DFT results

Q: What does DFT-HSE06 give for a Mg atom occupying a Si lattice site neighboring a Mg atom occupying a Si lattice site in 4H-SiC (P63mc, #186) (lowest-energy structure taken separately for each charge) (remark: the spin is unsure; not checked against measurements)?
A: The relaxation volume (charge +1, Fermi level at the valence band top) is 15.1 Å³, the relaxation volume (charge +1, Fermi level at the conduction band bottom) is 15.5 Å³, the slope of the formation energy with tensile biaxial strain in the (001) plane (charge +1, Fermi level at the valence band top) is -419 meV/%, the slope of the formation energy with tensile strain under uniaxial stress along [100] (charge +1, Fermi level at the valence band top, minimum over orientations) is -169 meV/% and the slope of the formation energy with tensile strain under uniaxial stress along [100] (charge +1, Fermi level at the valence band top, maximum over orientations) is -160 meV/%.

Q: What does DFT-HSE06 give for a Si atom occupying a Ga lattice site neighboring a vacancy on the Ga sublattice in GaN (lowest-energy structure taken separately for each charge) (remark: not checked against measurements)?
A: The relaxation volume (charge -2, Fermi level at the valence band top) is -2.2 Å³, the relaxation volume (charge -2, Fermi level at the conduction band bottom) is -14.4 Å³, the slope of the formation energy with tensile biaxial strain in the (001) plane (charge -2, Fermi level at the valence band top) is 51 meV/%, the slope of the formation energy with tensile strain under uniaxial stress along [100] (charge -2, Fermi level at the valence band top, minimum over orientations) is -8 meV/% and the slope of the formation energy with tensile strain under uniaxial stress along [100] (charge -2, Fermi level at the valence band top, maximum over orientations) is 31 meV/%.

Task: estimate the DD-r2SCAN result for a C atom occupying an O lattice site neighboring an Y atom occupying a Hf lattice site in monoclinic HfO2 (lowest-energy structure taken separately for each charge) (remark: not checked against measurements).
Answer: relaxation volume (charge +2, Fermi level at the valence band top) 2.9 Å³ and relaxation volume (charge +2, Fermi level at the conduction band bottom) 5.4 Å³